Computed values

Calculations on CrFe2AlB4 (space group Pmmm) with r2SCAN yield a ρ of 5.69 g/cm³, an energy above the convex hull of competing phases of 27 meV/atom, a crystal binding energy relative to isolated atoms of 5.45 eV atom⁻¹ and a density of states at the Fermi level of 0.32 per eV per atom.
In experiments on Ti2MgO5 (Cmcm), the density is 3.66 g/cm³. Calculations on pseudobrookite-type Ti2MgO5 with r2SCAN yield a ρ of 3.66 g/cm³, an energy above the convex hull of competing phases of -2 meV/atom and a crystal binding energy relative to isolated atoms of 6.44 eV atom⁻¹.
Calculations on Ga5Ir3 (space group P-4n2) with r2SCAN yield a ρ of 12.74 g/cm³, an energy above the convex hull of competing phases of -33 meV/atom, a crystal binding energy relative to isolated atoms of 4.96 eV atom⁻¹ and a density of states at the Fermi level of 0.07 per eV per atom.
Calculations on PdBa4 (space group P2/m) with r2SCAN yield a ρ of 3.98 g/cm³, an energy above the convex hull of competing phases of -13 meV/atom, a crystal binding energy relative to isolated atoms of 2.75 eV atom⁻¹ and a density of states at the Fermi level of 0.47 per eV per atom.
With r2SCAN+rVV10, we obtain for Ni5Sb (space group I4/mmm) (treated as non-magnetic) a ρ of 9.10 g/cm³, a crystal binding energy relative to isolated atoms of 4.26 eV atom⁻¹ and a density of states at the Fermi level of 1.098 per eV per atom.
Calculations on Ti3Sc2O9 (space group C2/m) with r2SCAN+rVV10 yield a ρ of 3.89 g/cm³, an energy above the convex hull of competing phases of 231 meV/atom and a crystal binding energy relative to isolated atoms of 6.83 eV atom⁻¹.
With rev-vdW-DF2, we obtain for ZnBaLi2 (space group R3m) a ρ of 3.18 g/cm³, an energy above the convex hull of competing phases of 24 meV/atom and a density of states at the Fermi level of 0.80 per eV per atom.
Calculations on AlIn2N3 (space group I-4m2) with r2SCAN+rVV10 yield a ρ of 6.09 g/cm³, an energy above the convex hull of competing phases of 74 meV/atom and a crystal binding energy relative to isolated atoms of 4.49 eV atom⁻¹.